SC16 GaAs, substitutional Te on the Ga site (Te_{Ga}), 1-in-32 replacement by r2SCAN meta-GGA (remark: doubtful) => ΔE_sub 2.1 eV
anti-Ruddlesden–Popper Ca₄Bi₂O, substitutional N on the O site (N_{O}), 1-in-5 replacement by r2SCAN meta-GGA => ΔE_sub 4.4 eV
BaZn₆Si₂ in P4/mmm, #123, substitutional Ag on the Zn site (Ag_{Zn}) (12-fold site), 1-in-24 replacement by DFT (PBEsol) => ΔE_sub -0.5 eV
BSi2P in I-42d, Zn dopant on a B site, on 1 of 10 sublattice sites by PET-OMat-S (machine-learned potential) => ΔE_sub 2.3 eV
SrYF₅ in C2/c, #15, substitutional Ti on the Y site (Ti_{Y}), 1-in-4 replacement by r2SCAN+rVV10 (remark: doubtful: it includes the strain energy of another functional's geometry) => ΔE_sub 3.5 eV
CuCd₂GaTe₄ in I-42m, #121, substitutional Zn on the Cd site (Zn_{Cd}), 1-in-8 replacement by r2SCAN+SOC (remark: doubtful: it includes the strain energy of another functional's geometry) => ΔE_sub 0.0 eV
Th3Sb4 in I-43d, S substituting for Sb, 1 in 16 by PET-OMat-S (machine-learned potential) => ΔE_sub -1.3 eV
W2S3Te, V substituting for W (next to 5 S and 1 Te) in a sheet, 1 in 12 by r2SCAN+D3(BJ) => ΔE_sub -0.2 eV
ε-InSe in P-6m2, Y substituting for In (site 2 of 2), 1 in 16 by DFT-LDA => ΔE_sub -1.3 eV
ZrTi₂N₃ in P-3m1, #164, substitutional P on the N site (P_{N}) (site 4 of 4), 1-in-24 replacement by r2SCAN+D3(BJ) (remark: doubtful: it includes the strain energy of another functional's geometry) => ΔE_sub 4.4 eV
Ga₃Al₄BN₈ in Cm, #8, substitutional Pb on the Ga site (Pb_{Ga}) (site 2 of 2), 1-in-12 replacement by DFT (PBEsol) => ΔE_sub 5.1 eV
BaAlGe in P6₃/mmc, #194, substitutional La on the Ba site (La_{Ba}) (site 1 of 2), 1-in-16 replacement by DFT (PBEsol) => ΔE_sub -0.3 eV
AuPSe4 in P-1, Ge substituting for P, 1 in 6 by PET-OMat-S+D3(BJ) (machine-learned potential) => ΔE_sub -0.2 eV
Cu₄InSb in F-43m, #216, substitutional Pb on the Sb site (Pb_{Sb}), 1-in-4 replacement by DFT (PBEsol) => ΔE_sub 0.1 eV
Hf₃Zr₅N₈ in P-1, #2, substitutional O on the N site (O_{N}) (site 2 of 4), 1-in-16 replacement by HSE06 hybrid DFT (remark: doubtful: it includes the strain energy of another functional's geometry) => ΔE_sub -1.1 eV
BaPdAg₂In₄ in R-3m, #166, substitutional Cu on the Pd site (Cu_{Pd}), 1-in-4 replacement by r2SCAN meta-GGA => ΔE_sub 1.3 eV
D03 Fe₃Ga, substitutional Hg on the Ga site (Hg_{Ga}), 1-in-8 replacement by DFT-LDA => ΔE_sub 2.2 eV
NbNiAl2 in P4/mmm, Si substituting for Al, 1 in 16 by SCAN+rVV10 (remark: doubtful: it includes the strain energy of another functional's geometry) => ΔE_sub 0.3 eV
NbMoSn₄ in I4/mcm, #140, substitutional Pb on the Sn site (Pb_{Sn}), 1-in-16 replacement by SevenNet-l3i5 (machine-learned potential) => ΔE_sub 0.6 eV
Ba₂Ga₃Si in P-6m2, #187, substitutional Sb on the Si site (Sb_{Si}), 1-in-4 replacement by PET-OMat-S (machine-learned potential) => ΔE_sub -0.7 eV
Ga₃AlP₄ in C222₁, #20, substitutional In on the Ga site (In_{Ga}) (site 1 of 2), 1-in-12 replacement by r2SCAN meta-GGA => ΔE_sub 0.4 eV
In₂Ga₂P₃As in Pm, #6, substitutional Ge on the In site (Ge_{In}) (site 1 of 4), 1-in-8 replacement by MACE-MPA-0 (machine-learned potential) => ΔE_sub 1.0 eV
Sn₃Si₅ in Pm, #6, substitutional Bi on the Sn site (Bi_{Sn}) (site 1 of 3), 1-in-12 replacement by MACE-MPA-0 (machine-learned potential) => ΔE_sub 0.6 eV
TiNb₄C₄ in I4/m, #87, substitutional O on the C site (O_{C}), 1-in-16 replacement by r2SCAN meta-GGA => ΔE_sub -2.1 eV
V₅Se₄ in I4/m, #87, substitutional Y on the vanadium site (Y_{V}) (12-fold site), 1-in-15 replacement by r2SCAN meta-GGA => ΔE_sub 1.8 eV
Au₃Sn₂Sb₂ in C2/m, #12, substitutional Li on the Au site (Li_{Au}) (7-fold site), 1-in-12 replacement by DFT (PBEsol) => ΔE_sub -0.2 eV
HfNb3WC5 in R3m, Zr substituting for W, 1 in 4 by r2SCAN+SOC (remark: doubtful: it includes the strain energy of another functional's geometry) => ΔE_sub -3.0 eV
β′-Mg₉Si₅, substitutional Ir on the Si site (Ir_{Si}) (site 1 of 3), 1-in-10 replacement by PBEsol+SOC (remark: doubtful: it includes the strain energy of another functional's geometry) => ΔE_sub 0.3 eV
ZrTaSn₂S₈ in P2/m, #10, substitutional Sb on the Sn site (Sb_{Sn}) (site 2 of 2), 1-in-4 replacement by HSE06+D3(BJ) => ΔE_sub 1.4 eV
WO₂ in Fm-3m, #225, substitutional In on the W site (In_{W}), 1-in-8 replacement by DFT-LDA (remark: doubtful: it includes the strain energy of another functional's geometry) => ΔE_sub -1.5 eV
chalcopyrite AgGaTe₂, substitutional P on the Ga site (P_{Ga}), 1-in-8 replacement by SevenNet-l3i5+D3(BJ) (machine-learned potential) => ΔE_sub 1.6 eV
Co₇Al₁₂ in P-1, #2, substitutional Ge on the Al site (Ge_{Al}) (site 4 of 6), 1-in-24 replacement by r2SCAN meta-GGA => ΔE_sub 0.3 eV